Formula, Space group, System, Theory, Formation energy per atom [eV per atom]
TiSn₃O₅, #14, -, r2SCAN+rVV10, -2.05
BaCo₂GeO₆, #176, treated as non-magnetic, r2SCAN+U, -1.92
MnGaPo2, P21/m, -, r2SCAN, -0.27
Cu₃SiTe, #139, -, r2SCAN+rVV10, 0.03